| compound | space group | theory | photon energy hν at the 1 per micron onset of direct absorption [eV] | calculated absorption onset relative to the band gap [eV] | photon energy hν at the 10 per micron onset of direct absorption [eV] | direct optical absorption coefficient α at λ = 589 nm [per μm] | maximum theoretical PV efficiency for a 0.5-micrometer-thick absorber (direct absorption only) [%] |
|---|---|---|---|---|---|---|---|
| Sr2FeTaO6 | P2_1/c | r2SCAN+U shifted to the HSE06 gap | 3.74 | 0.10 | 4.26 | 0.00 | 0.5 |